{"compound": "orthorhombic europium(II) hydride", "space_group": "Pnma", "system": "(001) slab, film thickness 10.4 Å", "method": "r²SCAN", "largest spin moment on one atom [μB]": 6.557}
{"compound": "trigonal Ba3Mg2Cu2Sb4", "space_group": "P-3m1", "system": "neutral missing Ba atom (9-fold site), 44 atoms/cell", "method": "LDA", "largest spin moment on one atom [μB]": 0.002}
{"compound": "tetragonal SrCaCu2F8", "space_group": "I-4", "method": "r2SCAN+D3(BJ)", "largest spin moment on one atom [μB]": 0.782}
{"compound": "LiLa2FeO6", "space_group": "R-3", "method": "AM05", "remark": "not the ground state", "largest spin moment on one atom [μB]": 2.264}
{"compound": "orthorhombic Mg2MnGaN4", "space_group": "Pmn21", "system": "(010) slab, film thickness 11.4 Å", "method": "GGA-PBEsol", "largest spin moment on one atom [μB]": 1.554}
{"compound": "YCr2O6", "space_group": "P-31m", "system": "(10-11) surface, 12.7 Å film", "method": "HSE", "largest spin moment on one atom [μB]": 1.784}
{"compound": "monoclinic Ag2MnCr2S6", "space_group": "C2/m", "system": "(010) slab, film thickness 10.2 Å", "method": "HSE", "largest spin moment on one atom [μB]": 3.565}
{"compound": "monoclinic Na4FeO3", "space_group": "Cc", "system": "neutral missing Na atom (site 1 of 4), 32 atoms/cell", "method": "DD-RSH-CAM", "largest spin moment on one atom [μB]": 3.744}
{"compound": "orthorhombic KU2Se6", "space_group": "Immm", "method": "HSE", "largest spin moment on one atom [μB]": 1.911}
{"compound": "trigonal RbGeSbBr6", "space_group": "P312", "system": "neutral Li interstitial, 27 atoms/cell", "method": "WC", "remark": "doubtful: the cell's symmetry or starting geometry may have kept it from a lower structure", "largest spin moment on one atom [μB]": 0.545}
{"compound": "rhombohedral RuAgF6", "space_group": "R-3", "method": "optB88-vdW", "largest spin moment on one atom [μB]": 1.973}
{"compound": "KSmF4", "space_group": "Pnma", "system": "(001) surface, 7.7 Å film", "method": "GGA-PBEsol", "largest spin moment on one atom [μB]": 4.859}
{"compound": "triclinic Fe4P2O11", "space_group": "P-1", "method": "HSE", "remark": "not the ground state", "largest spin moment on one atom [μB]": 4.277}
{"compound": "RbMnCl2Br", "space_group": "I4/mcm", "method": "SOGGA", "largest spin moment on one atom [μB]": 4.292}
{"compound": "tetragonal Na15PbLi16S16", "space_group": "I4mm", "method": "r2SCAN+rVV10", "largest spin moment on one atom [μB]": 0.312}
{"compound": "triclinic ZnVO3", "space_group": "P-1", "system": "(001) slab, film thickness 15.0 Å", "method": "r²SCAN", "largest spin moment on one atom [μB]": 0.816}
{"compound": "monoclinic K2RuBr6", "space_group": "C2/m", "method": "r2SCAN+rVV10", "largest spin moment on one atom [μB]": 1.515}
{"compound": "cubic Cs2KVCl6", "space_group": "Fm-3m", "method": "HSE", "largest spin moment on one atom [μB]": 1.872}
{"compound": "monoclinic cobalt pyrophosphate", "space_group": "P21/c", "system": "(010) slab, film thickness 14.5 Å", "method": "GGA-PBEsol", "remark": "not the ground state", "largest spin moment on one atom [μB]": 2.548}
{"compound": "triclinic copper selenate", "space_group": "P-1", "system": "substitutional F on the O site (site 2 of 4), 1 out of 24", "method": "GGA-PBEsol", "largest spin moment on one atom [μB]": 0.608}
{"compound": "tetragonal Ba2Ag2CoO2Se2", "space_group": "I4/mmm", "system": "(100) slab, film thickness 6.0 Å", "method": "HSE", "largest spin moment on one atom [μB]": 2.598}
{"compound": "tetragonal Cu6MnO8", "space_group": "I4/mmm", "system": "substitutional Al on the Cu site, 1 out of 12", "method": "GGA-PBEsol", "remark": "doubtful: the result may have an error that comes from the set-up or the analysis", "largest spin moment on one atom [μB]": 3.361}
{"compound": "monoclinic VNbO4", "space_group": "P2/c", "method": "r²SCAN", "largest spin moment on one atom [μB]": 1.595}
{"compound": "CdCl2-type cobalt chloride", "system": "nanosheet, 3L", "method": "r2SCAN+SOC", "largest spin moment on one atom [μB]": 2.625, "largest orbital moment on one atom, in size [μB]": 0.084}